We ran r2SCAN on HSE06 geometries on a F_i-Al_Zr pair in baddeleyite (ZrO2) (charge -1, spin 1/2, about C1 symmetry, nucleus: O with 1 O at 2.07 Å and 3 Zr at 2.09 to 2.18 Å, 2.07 Å from the atom with the most spin) (remark: this charge is never the stable one) and found that its nuclear quadrupole coupling constant of ¹⁷O is -3.98 MHz and its integrated spin magnetization in the atom's Voronoi volume is 0.356 electrons.